Computed values

* Rb<sub>2</sub>AuBr (R-3m, No. 166): SG4 E<sub>form</sub> -0.85 eV/atom
* InGaAl2Sb4 (I-4): DFT (r2SCAN) E<sub>form</sub> -0.25 eV/atom
* NiAl2 (Fm-3m): DFT (LDA) E<sub>form</sub> -0.48 eV/atom
* Pb<sub>3</sub>Zn<sub>3</sub>Se<sub>5</sub>Te (P3m1, No. 156): r²SCAN-L E<sub>form</sub> -0.54 eV/atom
* TiZr<sub>2</sub>Al (I4/mmm, No. 139): TM E<sub>form</sub> -0.24 eV/atom
* NaAgCdPbO<sub>4</sub> (I-4, No. 82): DFT (LDA) E<sub>form</sub> -1.03 eV/atom
* CaPd<sub>2</sub>As<sub>3</sub>P (Imm2, No. 44): DFT (r2SCAN) E<sub>form</sub> -0.46 eV/atom
* YAlB (Cmcm, No. 63): PET-OMat-S (machine-learned potential) E<sub>form</sub> -0.25 eV/atom